Calculated properties

r²SCAN predicts that Hf2TiO6 in I41/a has a cell volume per atom of 10.8 A^3/atom. r2SCAN+U predicts that MnTiO4 in Pmc21, #26 has a cell volume per atom of 10.8 A^3/atom. r²SCAN gives Ba3Al2Ge4 in P31m a cell volume per atom of 28.3 A^3/atom. GGA-PBEsol gives Ca4ZrIr in P4/nmm, #129 a cell volume per atom of 32.9 A^3/atom.